crystal & system & method & remark & result \\
\hline
Si0.5Ge0.5(100)-(2×1), with one H on each dimer atom & surface Si atom (bonded to 2 Si and Ge, and to Al of the adsorbate; 0.1 Å below the adsorbate-free surface's top heavy atom) beside the adsorbed product of the step Si-H* + AlCl3 → Si-AlCl2* + HCl, coverage 0.82 per nm² & PBEsol ΔSCF on r2SCAN+rVV10 geometries & its lab check passed, but had no case like this; one random arrangement of the alloy; the product may have lower forms & BE(Si 2p3/2) relative to E$_{vac}$ of the surface prior to adsorption (single-line experimental calibration) 104.02 eV; Si 2p3/2 BE shift from the substrate signal -0.06 eV \\
trimethylsilylated α-cristobalite SiO$_2$(101) (2.4 OSiMe3/nm², 2.4 OH/nm²) & surface Si atom (bonded to O and 2 C, and to C of the adsorbate; 1.4 Å below the adsorbate-free surface's top heavy atom) beside reacted CH2 (turned into C2H5 (with CH3 from the slab, on Si)), coverage 0.61 × 10¹⁴ cm⁻² & r2SCAN ΔSCF on r2SCAN+rVV10 geometries & its lab check passed, but had no case like this; one of several forms of this termination; other products may be lower & BE(Si 2p3/2) relative to E$_{vac}$ of the surface prior to adsorption (single-line experimental calibration) 105.57 eV; Si 2p3/2 BE shift from the substrate signal -2.27 eV; initial-state part of BE(Si 2p3/2) − BE(substrate Si 2p3/2) -1.90 eV; final-state contribution to the Si 2p3/2 core-level shift relative to the substrate peak -0.37 eV \\
bare β-Si3N4(0001) & Si atom (in Cl4Si2; bonded to 3 Cl and Si, and to N of the surface) of reacted Si2Cl6 (split into Cl4Si2 (on N and Si) and 2 × Cl (on Si)), coverage 0.67 per nm² & PBEsol ΔSCF on r2SCAN+rVV10 geometries & its lab check passed, but had no case like this; the surface is metastable, as it has a lower form; other products may be lower & BE(Si 2p3/2) relative to E$_{vac}$ of the surface prior to adsorption (single-line experimental calibration) 108.33 eV; Si 2p3/2 BE shift from the substrate signal 1.60 eV \\